HSEsol gives GaCdNi4Ti2 (P4/mmm, No. 123) (remark: doubtful: the k-mesh, or the interpolation on it, may be too coarse) a density of states within about 0.2 eV of the Fermi level of 0.499 states/eV per atom.
DFT (LDA) predicts that AlIrLu (P-62m, No. 189) (biaxially strained by -2.4% in the (0001) plane) has a density of states within about 0.2 eV of the Fermi level of 0.757 states/eV per atom.
DFT-PBEsol gives AuW (Pm-3m, No. 221) a density of states within about 0.2 eV of the Fermi level of 1.265 states/eV per atom and a mean Fermi velocity of 3.716 10⁵ m/s.
DFT-PBEsol gives AlPtTi (P63/mmc, No. 194) a density of states within about 0.2 eV of the Fermi level of 0.695 states/eV per atom.
AM05 gives AlCuPt2 (P2/m, No. 10) (+1% uniaxial strain parallel to [001]) a density of states within about 0.2 eV of the Fermi level of 0.488 states/eV per atom and a mean Fermi velocity of 5.096 10⁵ m/s.
DFT-r2SCAN gives NiCoGe2Si2 (R3m, No. 160) (at 5 gigapascals) a density of states within about 0.2 eV of the Fermi level of 0.187 states/eV per atom.
SCAN predicts that MnCo2 (Fd-3m) (on the lattice of TiCo2) has a density of states within about 0.2 eV of the Fermi level of 0.870 states/eV per atom, a spin polarisation near the Fermi level of -67.80 % and a largest spin moment on one atom of 3.733 μB.
DFT-PBEsol predicts that RuFe2Sc3Si3 (Amm2, No. 38) (-3.6% (001) biaxial strain, out-of-plane dimension fixed) has a density of states within about 0.2 eV of the Fermi level of 0.409 states/eV per atom, a spin polarisation near the Fermi level of 16.24 %, a largest spin moment on one atom of 0.254 μB, an energy relative to the unstrained cell of 46.37 meV/atom and a mean in-plane stress, positive in tension of -15.28 GPa.
AM05 predicts that InWO4 (Cmmm, No. 65) has a density of states within about 0.2 eV of the Fermi level of 0.212 states/eV per atom.
OFR2 gives ZnHg2S2Se (I4mm, No. 107) (same cell size and shape as Cd2ZnS2Se) a density of states within about 0.2 eV of the Fermi level of 0.351 states/eV per atom.
HSE06+D3(BJ) gives FeMnSe2 (P-4m2, No. 115) (+1.5% uniaxial strain parallel to [001]) a density of states within about 0.2 eV of the Fermi level of 0.230 states/eV per atom, a spin polarisation near the Fermi level of 86.89 % and a largest spin moment on one atom of 3.971 μB.
DFT-PBEsol predicts that Ga2CuNi3Hf2 (P3m1, No. 156) (-1.5% uniaxial strain parallel to [0001]) has a density of states within about 0.2 eV of the Fermi level of 0.468 states/eV per atom, an energy relative to the unstrained cell of 2.533 meV/atom and a uniaxial stress, positive in tension of -3.759 GPa.
BLYP gives ordered Zr0.8Ti0.2N (C2/m, No. 12) a density of states within about 0.2 eV of the Fermi level of 0.400 states/eV per atom.
DFT (LDA) gives Ga4Cu2AgIr (P3m1, No. 156) (same cell size and shape as IrAgCu2Al4) a density of states within about 0.2 eV of the Fermi level of 0.223 states/eV per atom.
vdW-DF predicts that AuIr2Zr (P4/mmm, No. 123) (+1% uniaxial strain parallel to [001]) has a density of states within about 0.2 eV of the Fermi level of 0.777 states/eV per atom and a mean Fermi velocity of 3.368 10⁵ m/s.
WC predicts that NiPtFe4 (Cmmm, No. 65) has a density of states within about 0.2 eV of the Fermi level of 0.986 states/eV per atom, a spin polarisation near the Fermi level of -6.58 % and a largest spin moment on one atom of 2.563 μB.